HSEsol run on SnTe (P63mc) finished: calculated least direct gap = 0.66 eV, calculated band gap with spin-orbit coupling = 0.00 eV, density = 6.44 g/cm³, energy above competing phases = 21 meV/atom; vs measured: SnTe (Fm-3m): density 6.445 g/cm³ (single crystal, 300 K); SnTe (NaCl type, Fm-3m): band gap 0.18 eV (at L)
r2SCAN meta-GGA run on Ga2CuCo8Ta9Ge7 (I-4m2) finished: net moment = 0.00 μB/atom
Boltzmann equation in r2SCAN run on SnSrBa (F-43m), temperature: 300 finished: mean lattice thermal conductivity in r2SCAN at 300 K = 2.15 W/(m K), lattice thermal conductivity in its worst direction at 300 K by the Boltzmann equation in r2SCAN = 2.15 W/(m K), ratio of the best direction's lattice thermal conductivity to the worst's at 300 K by the Boltzmann equation in r2SCAN = 1.00, mean width of the phonons, as a share of their frequency, at 300 K by the Boltzmann equation in r2SCAN = 2.70 %, share of the lattice thermal conductivity that is tunnelling between modes at 300 K by the Boltzmann equation in r2SCAN = 3.00 %
r2SCAN+rVV10 run on Sn21Au21Pt4Sc25Sb4 (R3m), temperature: 300 finished: lattice thermal conductivity along c at 300 K by the Boltzmann equation in r2SCAN = 9.14 W/(m K)
r2SCAN meta-GGA run on scandium tellurate (Sc2TeO6) (P4_2/mnm), (2 1 1) slab finished: surface energy = 1.46 J/m2
r2SCAN meta-GGA run on CaGeO3 perovskite (Pnma), (100) surface finished: surface energy = 1.33 J/m2
Boltzmann equation in the hybrid HSE06+D3 run on ReSnO3 (R-3), temperature: 300 finished: mean lattice thermal conductivity at 300 K by the Boltzmann equation in HSE06 = 13.64 W/(m K), lattice thermal conductivity in its worst direction at 300 K by the Boltzmann equation in HSE06 = 4.50 W/(m K), ratio of the best direction's lattice thermal conductivity to the worst's at 300 K by the Boltzmann equation in HSE06 = 4.05, mean width of the phonons, as a share of their frequency, at 300 K by the Boltzmann equation in HSE06 = 0.70 %, share of the lattice thermal conductivity that is tunnelling between modes at 300 K by the Boltzmann equation in HSE06 = 1.00 %
AMSET without the carriers' screening of phonons (r2SCAN's bands fitted to HSE06's, with spin-orbit coupling) run on SnInAsSe (R3m), temperature: 300, bands: hse06, carriers: electrons, doping: 19 finished: Seebeck coefficient with 10¹⁹ electrons per cm³ at 300 K by AMSET = -274 μV/K, peak power factor with electrons at 300 K by AMSET = 27.1 μW/(cm K²), peak power factor with electrons at 300 K by AMSET along the best axis = 32.4 μW/(cm K²), ratio of the best axis's peak power factor with electrons at 300 K by AMSET to the worst axis's at that doping = 1.3, peak figure of merit with electrons at 300 K for an assumed lattice = 0.54
G0W0 with spin-orbit coupling run on ordered CdTe0.5S0.5 (P-4m2) finished: calculated band gap = 1.42 eV
HSE06 hybrid DFT run on Tb4Ga2O9 (P21/c) (remark: 4f levels left out) finished: calculated least direct gap = 5.08 eV
HSE06 hybrid DFT run on Cs3TaO2(O2)2 (Fmm2) finished: energy of formation = -1.75 eV/atom
r2SCAN meta-GGA run on Sn2Au2LiNa2 (P-4m2) finished: shear modulus = 22 GPa, Young's modulus = 58 GPa
G0W0 from r2SCAN, with spin-orbit coupling where it matters, averaged at 300 K, over all directions run on SiC (Pbca) finished: mean hole mass by G0W0 = 0.82 mₑ; vs measured: SiC (α, hexagonal, P63mc): hole mass 1 m_e
r2SCAN+rVV10 run on Ba2SnO2S2 (I4/mmm) finished: bulk modulus = 73 GPa
phonons at Γ and the response to a field (r2SCAN) run on Sn3As4 (P-43m), temperature: 900, bands: hse06, carriers: holes, doping: 19 finished: static permittivity, as AMSET was given it = 17.0, polar phonon's effective energy = 24 meV
r2SCAN, of the electrons alone, at long wavelengths run on BiB2S4 (P4/nnc) finished: birefringence = 0.101, refractive index = 2.673